crystal, symmetry, case, functional, result
orthorhombic HfPtGe2, No. 31, -1% (001) biaxial strain, r2SCAN meta-GGA, a-axis length 3.766 Å; cell parameter along the b axis 5.743 Å; c lattice constant 6.533 Å; calculated density 12.20 g/cm³; mean distance to the closest neighbouring atom 2.619 Å; shortest Ge–neighbor distance in the first coordination shell 2.590 Å
Sr5Sb3O12, P-1, -, GGA-PBE, a-axis length 5.896 Å; cell parameter along the b axis 5.987 Å; c lattice constant 8.392 Å; calculated density 5.579 g/cm³; mean distance to the closest neighbouring atom 2.147 Å; shortest Sr–neighbor distance in the first coordination shell 2.387 Å